Simulation summary

At the r²SCAN+rVV10 shifted to the HSE06 gap level, diholmium tritelluride in Fddd (remark: 4f levels left out) shows a calculated offset of the absorption onset above the band gap of 0.94 eV, a lowest photon energy with direct absorption coefficient α_dir ≥ 10 μm⁻¹ of 2.28 eV, an α at 589 nm (direct transitions only) of 1.5 per μm and an ideal solar conversion efficiency of a 0.5 micron thick PV cell without phonon-assisted absorption of 11.1 %.
According to r²SCAN+rVV10 shifted to the HSE06 gap, FrMg4Sb3 in P4/mmm has a calculated offset of the absorption onset above the band gap of 0.95 eV, a lowest photon energy with direct absorption coefficient α_dir ≥ 10 μm⁻¹ of 2.92 eV, an α at 589 nm (direct transitions only) of 0.44 per μm and an ideal solar conversion efficiency of a 0.5 micron thick PV cell without phonon-assisted absorption of 14.1 %.
According to r²SCAN shifted to the HSE06 gap, Na2PtS3 in C2/m has a calculated offset of the absorption onset above the band gap of 0.28 eV, a lowest photon energy with direct absorption coefficient α_dir ≥ 10 μm⁻¹ of 2.37 eV, an α at 589 nm (direct transitions only) of 0.00 per μm and an ideal solar conversion efficiency of a 0.5 micron thick PV cell without phonon-assisted absorption of 13.9 %.
According to r²SCAN+rVV10 shifted to the HSE06 gap, CaY2Te2Se2 in P2/m has a calculated offset of the absorption onset above the band gap of 0.36 eV, a lowest photon energy with direct absorption coefficient α_dir ≥ 10 μm⁻¹ of 2.87 eV, an α at 589 nm (direct transitions only) of 1.0 per μm and an ideal solar conversion efficiency of a 0.5 micron thick PV cell without phonon-assisted absorption of 19.5 %.
At the r²SCAN+rVV10 shifted to the HSE06 gap level, Rb4Sm3NpS8 in R-3m (remark: 4f levels left out) shows a calculated offset of the absorption onset above the band gap of 0.05 eV, a lowest photon energy with direct absorption coefficient α_dir ≥ 10 μm⁻¹ of 4.16 eV, an α at 589 nm (direct transitions only) of 3.3 per μm and an ideal solar conversion efficiency of a 0.5 micron thick PV cell without phonon-assisted absorption of 24.1 %.
At the r²SCAN shifted to the HSE06 gap level, tetragonal perovskite strontium tantalum oxynitride shows a calculated offset of the absorption onset above the band gap of 0.16 eV, a lowest photon energy with direct absorption coefficient α_dir ≥ 10 μm⁻¹ of 2.61 eV, an α at 589 nm (direct transitions only) of 0.0090 per μm and an ideal solar conversion efficiency of a 0.5 micron thick PV cell without phonon-assisted absorption of 16.9 %.
According to r²SCAN shifted to the HSE06 gap, Ag2ZnSiSe4 in I-4 has a calculated offset of the absorption onset above the band gap of 0.14 eV, a lowest photon energy with direct absorption coefficient α_dir ≥ 10 μm⁻¹ of 3.16 eV, an α at 589 nm (direct transitions only) of 0.93 per μm and an ideal solar conversion efficiency of a 0.5 micron thick PV cell without phonon-assisted absorption of 19.7 %.
At the r²SCAN+U shifted to the HSE06 gap level, Nd2MgFeO6 in P21/c (remark: 4f levels left out) shows a calculated offset of the absorption onset above the band gap of 0.09 eV, a lowest photon energy with direct absorption coefficient α_dir ≥ 10 μm⁻¹ of 2.79 eV, an α at 589 nm (direct transitions only) of 7.8 per μm and an ideal solar conversion efficiency of a 0.5 micron thick PV cell without phonon-assisted absorption of 13.6 %.
According to r²SCAN+rVV10 shifted to the HSE06 gap, BaThSb2 in R-3m has a calculated offset of the absorption onset above the band gap of 0.54 eV, a lowest photon energy with direct absorption coefficient α_dir ≥ 10 μm⁻¹ of 1.03 eV, an α at 589 nm (direct transitions only) of 34 per μm and an ideal solar conversion efficiency of a 0.5 micron thick PV cell without phonon-assisted absorption of 3.0 %.
At the r²SCAN shifted to the HSE06 gap level, AgZn2WO6 in P21/c shows a calculated offset of the absorption onset above the band gap of 0.21 eV, a lowest photon energy with direct absorption coefficient α_dir ≥ 10 μm⁻¹ of 1.77 eV and an ideal solar conversion efficiency of a 0.5 micron thick PV cell without phonon-assisted absorption of 24.4 %.
At the r²SCAN shifted to the HSE06 gap level, Li7N2H in R-3m shows a calculated offset of the absorption onset above the band gap of 0.77 eV, a lowest photon energy with direct absorption coefficient α_dir ≥ 10 μm⁻¹ of 2.83 eV, an α at 589 nm (direct transitions only) of 0.00 per μm and an ideal solar conversion efficiency of a 0.5 micron thick PV cell without phonon-assisted absorption of 8.5 %.
According to r²SCAN+rVV10 shifted to the HSE06 gap, CsCuHgSe2 in Cmme has a calculated offset of the absorption onset above the band gap of 0.58 eV, a lowest photon energy with direct absorption coefficient α_dir ≥ 10 μm⁻¹ of 2.94 eV, an α at 589 nm (direct transitions only) of 0.00 per μm and an ideal solar conversion efficiency of a 0.5 micron thick PV cell without phonon-assisted absorption of 7.2 %.